First-principles data

a pseudomorphic Rh monolayer on Cu(111) was studied in DFT (PBEsol) (remark: the added element's arrangement is assumed), where its d-band centre of top-layer Rh relative to the Fermi level equals -1.93 eV. Rh(111) with 25% of its top-layer atoms replaced by Sn was studied in DFT (PBEsol) (remark: the added element's arrangement is assumed), where its d-band centre of top-layer Rh relative to the Fermi level equals -1.82 eV.